unsupported 5-cation-layer Hf0.5Zr0.5O2 (211) slab cleaved from the antipolar Pbca phase, Miller indices referred to a 10.0 × 5.2 × 5.1 Å cell, alternating Hf and Zr planes, under -1.5% biaxial strain, clean surfaces | r2SCAN+rVV10 (remark: not checked against measurements) | mean M–(μ_2-O) bond distance on the face with the higher vacuum energy level: 1.99 angstrom | mean atoms-in-molecules (AIM) charge per O atom bonded to 2 cations at the face whose vacuum level lies higher: -1.25 e | mean M–(μ_3-O) bond distance on the face with the higher vacuum energy level: 2.14 angstrom | mean atoms-in-molecules (AIM) charge per O atom bonded to 3 cations at the face whose vacuum level lies higher: -1.34 e | mean M–(μ_4-O) bond distance on the face with the higher vacuum energy level: 2.17 angstrom | mean atoms-in-molecules (AIM) charge per O atom bonded to 4 cations at the face whose vacuum level lies higher: -1.34 e